[DFT-HSE06] Si_C near the 4H-SiC(1-100)/SiO2 interface, 4H-SiC side of interface 1, depth 0.7 Å, site with 4 Si neighbors (remark: one site in one model; includes a wider rearrangement of the stack; this method missed its lab check): disproportionation energy U_eff for 2 D^q → D^(q+1) + D^(q−1), q = +3 = 0.11 eV, disproportionation energy U_eff for 2 D^q → D^(q+1) + D^(q−1), q = +2 = 0.91 eV